Simulation summary

MEAM (force field) predicts that bcc Ni has an E − E_fcc of 88.49 meV per atom.